The Mg–Ge complex (Mg_{Al}–Ge_{Al}) in corundum (Al2O3) (lowest-energy structure taken separately for each charge) was studied in HSE (remark: the supercell may bias an open shell's anisotropy; it may have changed its form; not checked against measurements), where its formation enthalpy change of the defect in charge state +1 with -2% equibiaxial strain in the (001) plane, Fermi energy at the valence-band edge equals 309 meV.
Al on Si's site next to B on Si's site in 4H-SiC (space group P63mc) (in its lowest form at each charge) was studied in HSE (remark: it may have changed its form; not checked against measurements), where its formation enthalpy change of the defect in charge state -1 with -2% equibiaxial strain in the (001) plane, Fermi energy at the valence-band edge equals -258 meV.
The H–Ca complex (H_{i}–Ca_{Ga}) in wurtzite GaN (lowest-energy structure taken separately for each charge) was studied in HSE (remark: a charge isn't stable at this strain; not checked against measurements), where its formation enthalpy change of the defect in charge state +1 with -2% equibiaxial strain in the (001) plane, Fermi energy at the valence-band edge equals 611 meV and its formation enthalpy change of the defect in charge state +1 with +2% equibiaxial strain in the (001) plane, Fermi energy at the valence-band edge equals -499 meV.
The Ga–Cl complex (Ga_{Zr}–Cl_{O}) in baddeleyite (ZrO2) (lowest-energy structure taken separately for each charge) was studied in HSE (remark: it may have changed its form; not checked against measurements), where its formation energy at -2% (001) biaxial strain relative to the unstrained crystal, q = 0 equals -36 meV.